Calculated properties

Compound	Space group	System	Functional	Remark	Result	measured
rhombohedral NbHfCN(11-20) surface	R3m	6.3 Å thick film	PET-OMAD-S (machine-learned potential)	-	specific surface energy 3.1 J/m2	-
wurtzite copper monochloride(11-20) surface	-	7.6 Å thick film	PBE	-	computed direct gap E_g,dir 1.444 eV	bulk CuCl (F-43m): band gap 3.3 eV (at the zone centre)
monoclinic In2Sc3N5(100) surface	C2/m	18.4 Å thick film	PBEsol	-	mean NN distance 2.191 Å; height difference between the highest and lowest nuclei in the film 17.27 Å; smallest interatomic separation 1.996 Å	-
orthorhombic WCoP(001) surface	Pnma	10.0 Å thick film	r2SCAN	-	workfunction 4.3 eV	-
Sr2MgH6	-	(10-10) film, about 9 Å thick (on the ordered crystal's own axes)	PBEsol	-	electron affinity (EA) 1.2 eV	-
MoOS	Cmmm	(100) surface, 10.4 Å film	PBE	-	density of states within about 0.2 eV of the Fermi energy 0.667 states/eV per atom	-
Al3In2ScS3Te6	-	free-standing 2D crystal	PBEsol	doubtful: it includes the strain energy of another functional's geometry	mixing energy relative to isostructural InAlSTe2 and ScAlSTe2 sheets 11.61 meV/atom	-
tetragonal Si5C2Ge3(100) surface	I-4m2	3.6 Å thick film	PBEsol	-	mean NN distance 2.135 Å; height difference between the highest and lowest nuclei in the film 4.443 Å; smallest interatomic separation 1.806 Å	-